First-principles data

SiH2N(CH3)2(ads) → SiHN(CH3)2(ads) + H(ads) on the Mo(321) surface / rev-vdW-DF2 (remark: not checked against measurements) / reaction energy (each species adsorbed separately): -0.54 eV
the reaction CH2C(C)C(C)CHO* → CH2C(C)C(C)CO* + H* on Ru(0001) / rev-vdW-DF2 (remark: not checked against measurements) / reaction energy (each species adsorbed separately): 0.16 eV